Simulation summary

Within HSE, SrZnAsCl (R-3m, No. 166) is found to have a calculated smallest valence-to-conduction band separation at the same k-point of 1.37 eV and a calculated band gap with SOC of 1.29 eV. Within r²SCAN, BaNi2Rh (R-3m, No. 166) is found to have a ρλ figure of merit along the worst transport axis of 557 ×10⁻¹⁶ Ω m². Within r²SCAN, shandite Rh3Sn2S2 (R-3m, No. 166) is found to have an average Bader volume per Rh atom of 16.5 Å3, an average Bader volume per Sn atom of 18.6 Å3 and an average Bader volume per S atom of 18.9 Å3. Within r²SCAN, LaPd5Ga2 (Immm, No. 71) is found to have a CIELAB lightness of 81, a CIE a* of -1, a CIE b* of 0.00 and a CIELAB chroma of 1.